Calculated properties

compound; symmetry; method; net magnetic moment μ [μB per atom]
NaNbTeO₆; R3, #146; DFT-r2SCAN; 0.0
YbNiB4; Pbam; DFT-r2SCAN; 0.0